Calculated properties

Crystal, System, Theory, Remark, Energy difference between interstitial O and the most stable state of O there [eV]
O diffusion along the coincidence interface of Ir(111) with O-terminated α-quartz SiO2(0001), "matched at 13:4 surface cells, rotated by 13.9°, SiO2 strained by -0.4% and -0.4%", DFT-r2SCAN, "this method missed its lab check; an idealized interface; metastable, as the host can rebuild around the defect", 0.00
O diffusion along the coincidence interface of Ir(111) with N-terminated WC-type TaN(0001), "matched at 16:13 surface cells, rotated by 13.9°, TaN strained by 2.7% and 2.7%", RPBE, "the same calculation in r2SCAN missed its lab check; an idealized interface; metastable, as the host can rebuild around the defect; some host atoms leave their sites in the lowest form", 0.00